(112̄0)-oriented rhombohedral ordered SrMg₀.₅Zn₀.₅ surface (space group R3m), film 4.7 angstroms in thickness by r2SCAN → mean distance to the nearest neighbour 2.922 Å, distance between the film's outermost nuclei 3.104 Å, shortest distance between two atoms 2.653 Å
tetragonal La₂Ir₄CuP₃ (space group P4̄m2), Ca on the La site (Ca_{La}), 1/6 substitution by r2SCAN → lattice constant a 4.132 Å, lattice constant c 9.858 Å, mean distance from the doped site to its 16 nearest neighbours 3.158 Å, change in volume per atom -0.830 %
tetragonal Np₂Pd₂In (space group P4/mbm), Ga on the In site (Ga_{In}), 1/6 substitution by PBEsol (remark: not the ground state) → density of states within about 0.4 eV of the Fermi level 2.872 states/eV per atom, spin polarisation near the Fermi level 77.74 %, net spin moment of the cell 46.8 μB, largest spin moment on one atom 3.433 μB
tetragonal ordered Na₀.₅Li₀.₅S (space group I4̄m2) by vdW-DF3-opt1 → electron effective mass 0.56 m_e